Calculated properties

crystal  symmetry  system  measured  functional  remark  result
PbAs2Te4  #62  -  -  r2SCAN+rVV10  -  formation energy from the elements -0.05 eV atom⁻¹
NbWReS6  #1  -  -  HSE06+D3  -  magnetization M 0.00 μB/atom
Ti3In  I4/mmm  -  -  r2SCAN, from the Fermi surface  -  average plasma frequency 2.20 eV
BaTaO3  #221  -  -  r2SCAN, from the Fermi surface  -  average plasma frequency 4.89 eV
CsNiCuP2  #129  -  -  DFT (r2SCAN)  -  formation energy from the elements -0.40 eV atom⁻¹
ErLuH2O2  #115  (112) face  -  DFT (r2SCAN)  -  surface energy 1.21 J/m2
SrHfO3  #62  temperature: 300  thermal conductivity = 4.54 W/(m K) (orthorhombic perovskite, ceramic, 298 K, 91% dense, laser flash)  Boltzmann equation in PET-MAD, on a structure that the potential relaxed and DFT didn't  -  mean phonon thermal conductivity κ_ph at 300 K from the Peierls-Boltzmann equation with a learned interatomic potential 4.30 W m⁻¹ K⁻¹; lattice thermal conductivity along the most conductive direction at 300 K from the Boltzmann transport equation with a machine-learned potential 4.77 W m⁻¹ K⁻¹; κ_L along the lowest-κ direction at 300 K (MLIP, BTE) 3.98 W m⁻¹ K⁻¹; ratio of largest to smallest principal lattice thermal conductivity at 300 K from the phonon Boltzmann equation with a machine-learnt potential 1.20; average lattice thermal conductivity without isotope scattering at 300 K from the Boltzmann transport equation with a machine-learned interatomic potential 4.31 W m⁻¹ K⁻¹; average phonon linewidth-to-frequency ratio at 300 K from the Boltzmann transport equation with a machine-learned interatomic potential 2.68 %
ordered K0.5Li0.5O  #194  (11-22) face  -  DFT (r2SCAN)  -  surface energy 0.30 J/m2
ordered Mg0.25Cd0.75Sb2  #21  (100) face  -  r2SCAN+rVV10  -  surface energy 0.45 J/m2
BaPdP2O7  #62  -  -  r2SCAN+rVV10  -  atomic volume 13.1 A^3/atom
La3Y9Sc7Ga12SbO48  R3  (10-11) surface  -  DFT (r2SCAN)  may be polar  surface energy 1.56 J/m2
chalcopyrite CuAlS2  -  -  -  a fit to the RPA's screening (on r2SCAN's bands)  -  screening parameter μ 1.29 Å⁻¹